the aqueous oxidation of the Ge-Si bond of GeH(GeH3)(SiH3)-SiH3 (a cluster model of SiGe) by H2O2, 3 further explicit waters, etchant at 1 mol/L, multistep oxidation
functional: r2SCAN-D4/SMD//B3LYP-D4
remark: this method missed its lab check; ωB97M-V's barriers for Ge and SiGe are far above those from measured etch rates
Gibbs free energy barrier at 25 °C (largest rise from the reactants or any preceding minimum): 106.5 kJ/mol
lg(k/s⁻¹) per bond from Eyring theory at 25 °C and c(etchant) = 1 mol/L: -5.9

the aqueous cleavage of the Si-O bond of Si(OH)3-OSi(OH)3 (a cluster model of SiO2) by HF, 3 further explicit waters, etchant at 1 mol/L, associative path
functional: DLPNO-CCSD(T)/CBS//B3LYP-D4 plus ωB97M-V/SMD solvation
remark: this method missed its lab check
Gibbs free energy barrier at 25 °C (largest rise from the reactants or any preceding minimum): 71.1 kJ/mol
lg(k/s⁻¹) per bond from Eyring theory at 25 °C and c(etchant) = 1 mol/L: 0.3

cleavage of the Ge–H bond in the Ge(GeH3)2(SiH3)–H cluster model of SiGe by HF2⁻ in aqueous solution, extra explicit H2O: 3, etchant: 1 mol/L, pathway: direct, no adduct
functional: r2SCAN-D4/SMD//B3LYP-D4
remark: this method missed its lab check; ωB97M-V's barriers for Ge and SiGe are far above those from measured etch rates
Gibbs free energy barrier at 25 °C (largest rise from the reactants or any preceding minimum): 122.6 kJ/mol
lg(k/s⁻¹) per bond from Eyring theory at 25 °C and c(etchant) = 1 mol/L: -8.7

reaction of Si(NHSiH3)3-NH2 (Si3N4 cluster model) with two HF in water to break the Si–N bond, microsolvated by 3 additional H2O, c(preassociated etchant) = 1 mol/L, associative path
functional: ωB97M-V/SMD//B3LYP-D4
remark: this method missed its lab check; ωB97M-V's Si-N barriers are far below those from measured etch rates
Gibbs free energy barrier at 25 °C (largest rise from the reactants or any preceding minimum): 25.8 kJ/mol
log10 of the Eyring rate constant per bond (s⁻¹) at 25 °C and 1 M preassociated etchant: 8.3